Computed values

| Crystal | System | Theory | Remark | Atoms-in-molecules (AIM) charge on Mo in the ground state [e] | Final-state Bader charge of Mo, including the core-hole charge [e] |
|---|---|---|---|---|---|
| clean Mo(110) surface | surface Mo atom (bonded to 10 Mo, and to Cl of the adsorbate; level with the adsorbate-free surface's top heavy atom; one of 3 alike) beside intact adsorbed WOCl4, coverage 0.89 per nm² | r2SCAN on r2SCAN+rVV10 geometries | partly dissociated, with a bond stretched by over 18%; at best metastable, as a reacted form is lower | 0.12 | -0.31 |